Computed values

With hybrid DFT (HSE06), we obtain for In4PN2Sb (Pm, monoclinic) a lowest optical-branch frequency at the BZ center (negative for an imaginary mode) of 48.16 cm^-1.

Calculations on CaYIrRh3 (R3m, rhombohedral) (+3.6% [0001]/[1-100] shear strain) with CHGNet 0.3.0 (machine-learned potential) yield a lowest optical-branch frequency at the BZ center (negative for an imaginary mode) of 60.48 cm^-1.

With DFT (r2SCAN), we obtain for In2PAs (R3m, rhombohedral) a lowest optical-branch frequency at the BZ center (negative for an imaginary mode) of 38.77 cm^-1.

With DFT (PBEsol), we obtain for In4Al2N3P3 (C222, orthorhombic) a lowest optical-branch frequency at the BZ center (negative for an imaginary mode) of 70.32 cm^-1.

Calculations on InAl2BN4 (P-42m, tetragonal) (+3.6% [001] uniaxial strain) with DFT (r2SCAN) yield a lowest optical-branch frequency at the BZ center (negative for an imaginary mode) of 210.8 cm^-1, an average lattice thermal conductivity at room temperature of 32.85 W/(m·K), a lattice thermal conductivity κ⊥ (normal to c) at room temperature of 34.92 W/(m·K), a κL along the c axis at room temperature of 28.70 W/(m·K) and an isotopically pure lattice thermal conductivity κ_pure at room temperature, averaged over x, y and z of 33.07 W/(m·K).

With DFT (PBEsol), we obtain for Heusler TiCo2Al (+1% [110] uniaxial strain) a lowest optical-branch frequency at the BZ center (negative for an imaginary mode) of 219.3 cm^-1.

With DFT (r2SCAN), we obtain for MgBeCd4Se2Te4 (C2, monoclinic) (+2% [010] uniaxial strain) a lowest optical-branch frequency at the BZ center (negative for an imaginary mode) of 35.39 cm^-1, an average ε∞ of 6.753 and a direction-averaged n(0) of 2.599.

Calculations on CuTa2Sb3 (P-4m2, tetragonal) with DFT (LDA) yield a lowest optical-branch frequency at the BZ center (negative for an imaginary mode) of 85.95 cm^-1.